{"formula": "Rb2LiInH6", "sg": "Fm-3m", "xc": "DFT (r2SCAN)", "mean electron effective mass [electron masses]": 0.41}
{"formula": "C34H16", "sg": "P2_1/c", "case": "-2.25% biaxial strain in the (001) plane, other dimensions held", "xc": "rVV10", "mean electron effective mass [electron masses]": 1.13}
{"formula": "ilmenite-type CaSnO3", "case": "-3% biaxial strain in the (0001) plane", "xc": "PBEsol+D3(BJ)", "mean electron effective mass [electron masses]": 0.38}
{"formula": "BaMgF4", "sg": "Cmcm", "xc": "DFT (PBEsol)", "mean electron effective mass [electron masses]": 0.49}
{"formula": "Ca3La3As2PS3", "sg": "Cm", "xc": "hybrid DFT (HSE06)", "remark": "doubtful", "mean electron effective mass [electron masses]": 0.33}
{"formula": "LiAlSe2", "sg": "I-42d", "xc": "hybrid DFT (HSE06)", "mean electron effective mass [electron masses]": 0.39}
{"formula": "Si3Ge5O16", "sg": "P1", "xc": "TPSS", "mean electron effective mass [electron masses]": 0.45}
{"formula": "ZnInGaSe3Te", "sg": "P1", "case": "+2.4% uniaxial strain along [100], other dimensions held", "xc": "PBEsol+D3(BJ)", "mean electron effective mass [electron masses]": 0.13}